Computed values

When ZrVSe4 (P2/m) is calculated with PBEsol+SOC, the density of electronic states g(E) within roughly 0.2 eV on either side of the Fermi level is 0.574 states/eV per atom, the max. atomic spin moment m_s is 1.217 μB and the largest single-atom μ_orb (magnitude) is 0.027 μB.

When NiSi₃TiV (Amm2) is calculated with DFT-r2SCAN, the density of electronic states g(E) within roughly 0.2 eV on either side of the Fermi level is 0.537 states/eV per atom.

When Ge₂Ta₂W (P4/mbm) ((001) in-plane biaxial strain of +3%, no out-of-plane cell relaxation) is calculated with LDA (VWN), the density of electronic states g(E) within roughly 0.2 eV on either side of the Fermi level is 0.621 states/eV per atom.

We ran DFT-HSE06 on Al₃Mo₂ (I4/mmm) (+2.4% equibiaxial strain in (001)) and found that its density of electronic states g(E) within roughly 0.2 eV on either side of the Fermi level is 0.290 states/eV per atom, its elastic strain energy is 16.35 meV/atom and its average in-plane stress (tensile positive) is 6.888 GPa.

We ran DFT-r2SCAN on CrHf₂N₄Ti (Pmm2) (+1.6% equibiaxial strain in (100)) and found that its density of electronic states g(E) within roughly 0.2 eV on either side of the Fermi level is 0.365 states/eV per atom, its spin polarization ratio near the Fermi energy is -4.61 % and its max. atomic spin moment m_s is 2.810 μB.

We ran MS0 on Co₅FeLi₂ (I4/mmm) and found that its density of electronic states g(E) within roughly 0.2 eV on either side of the Fermi level is 0.730 states/eV per atom, its spin polarization ratio near the Fermi energy is -61.26 % and its max. atomic spin moment m_s is 2.626 μB.

When CuGe₆Y₂ (Amm2) (-1% uniaxial deformation along [010]) is calculated with DFT-PBEsol, the density of electronic states g(E) within roughly 0.2 eV on either side of the Fermi level is 0.218 states/eV per atom, the elastic strain energy is 0.857 meV/atom and the stress along the uniaxial loading direction (positive for tension) is -1.394 GPa.

We ran rev-vdW-DF2 on BiIn (P6̄m2) (-2% uniaxial deformation along [0001]) (remark: doubtful: the k-mesh, or the interpolation on it, may be too coarse) and found that its density of electronic states g(E) within roughly 0.2 eV on either side of the Fermi level is 0.559 states/eV per atom.